orthorhombic FeCoB2 (space group #38) (biaxially strained by +1% in the (100) plane) was studied in PET-OMat-S (machine-learned potential), where its E(ε) − E(0) equals 1.891 meV/atom and its average in-plane normal stress (+ tensile, − compressive) equals 3.755 GPa.

orthorhombic UH2O4 (space group #64) (biaxially strained by +2% in the (100) plane) was studied in PBEsol (remark: doubtful), where its me* equals 3.97 m_e.